Calculated properties

- anatase titanium dioxide, (101) facet, 14.0 Å film: DFT-LDA (remark: doubtful: it includes the strain energy of another functional's geometry) surface energy 0.78 J/m²; vs expt.: TiO2 (anatase, I41/amd): mean surface energy = 0.74 J/m² (anhydrous surface)
- IrRhP4 in Pc: DFT (r2SCAN) me* 1.07 m0
- BaCuSi in P213, Ba-site Y, 1 in 8: SevenNet-l3i5 (machine-learned potential) substitutional energy -0.10 eV
- Ti2SnN in P63/mmc, (11-20) facet, 4.7 Å film: HSE03 DOS within ~0.2 eV of EF 0.533 states/eV per atom